DFT results

At the r²SCAN+U level, KCoF6 [R-3m] shows a heat of formation of -1.96 eV per atom.
According to r²SCAN, cubic HfCoRuAl [F-43m] has a heat of formation of -0.68 eV per atom.
At the r²SCAN+rVV10 level, rhombohedral CaSnI [R-3m] shows a heat of formation of -1.17 eV per atom.
At the r²SCAN+rVV10 level, triclinic C13H18N2O6 [P-1] shows a heat of formation of -0.44 eV per atom.
According to r²SCAN+rVV10, monoclinic Cs2Li2SnBr6 [C2/m] has a heat of formation of -1.56 eV per atom.
At the r²SCAN level, tetragonal TmCo2B2C [I4/mmm] shows a heat of formation of -0.46 eV per atom.
According to r²SCAN+U, rhombohedral Mg2CrV3O8 [R-3] has a heat of formation of -2.68 eV per atom.
At the r²SCAN level, tetragonal CaPdIn5 [P4/mmm] shows a heat of formation of -0.46 eV per atom.
According to r²SCAN+rVV10, monoclinic Ca2YAgTe4 [P2/m] has a heat of formation of -1.44 eV per atom.
According to r²SCAN+rVV10, YbAgBi [P63mc] has a heat of formation of -0.61 eV per atom.
As measured, UOCl (P4/nmm) has a formation enthalpy of -833.9 kJ/mol (298.15 K, solution calorimetry). At the r²SCAN+rVV10 level, UOCl [R-3m] shows a heat of formation of -2.91 eV per atom.
At the r²SCAN level, monoclinic Rh3Pd2Pt4 [C2/m] shows a heat of formation of 0.00 eV per atom.
At the r²SCAN+U level, rhombohedral Li2CdNiF6 [R3] shows a heat of formation of -2.68 eV per atom.
At the r²SCAN level, cubic CePuAl4 [F-43m] shows a heat of formation of -0.50 eV per atom.
According to r²SCAN, Y3Mg2VS8 [R-3m] has a heat of formation of -1.93 eV per atom.
At the r²SCAN level, rhombohedral Na2TlSbF6 [R3] shows a heat of formation of -2.56 eV per atom.
According to r²SCAN+U, Ni4O(PO4)2 [P21/c] has a heat of formation of -1.86 eV per atom.
According to r²SCAN+rVV10, orthorhombic RbK3Br4 [Cmmm] has a heat of formation of -1.98 eV per atom.
At the r²SCAN level, rhombohedral NaSr3Mg8 [R3m] shows a heat of formation of -0.06 eV per atom.
According to r²SCAN+rVV10, monoclinic C7H7BrO2 [P21] has a heat of formation of -0.21 eV per atom.
At the r²SCAN level, hexagonal CaInSn [P63/mmc] shows a heat of formation of -0.56 eV per atom.
According to r²SCAN, orthorhombic Th2AlSi2 [Immm] has a heat of formation of -0.66 eV per atom.
At the r²SCAN level, rhombohedral SrCuAu4In2 [R-3m] shows a heat of formation of -0.38 eV per atom.
According to r²SCAN+rVV10, tetragonal Cs3KSe2 [P-4m2] has a heat of formation of -1.27 eV per atom.
According to r²SCAN, Cu3Ag [P-1] has a heat of formation of 0.09 eV per atom.
At the r²SCAN+U level, monoclinic Ba2CoTeO6 [C2/m] shows a heat of formation of -2.22 eV per atom.
According to r²SCAN, monoclinic Fe7Sn8 [P2/m] has a heat of formation of 0.13 eV per atom.
At the r²SCAN level, V4CrFe [C2/m] shows a heat of formation of -0.06 eV per atom.
At the r²SCAN level, K3Li2GaF9 [P-3m1] shows a heat of formation of -2.88 eV per atom.
According to r²SCAN, hexagonal Nb2IrAl3 [P63/mmc] has a heat of formation of -0.70 eV per atom.
According to r²SCAN, monoclinic Ti8NbBi2 [C2/m] has a heat of formation of -0.14 eV per atom.
At the r²SCAN+U level, trigonal LiNiAmF6 [P-31c] shows a heat of formation of -3.22 eV per atom.